Calculated properties

[GAM] Cl4HgIn2Pb (C2/m, no. 12): electron effective mass = 0.46 m_0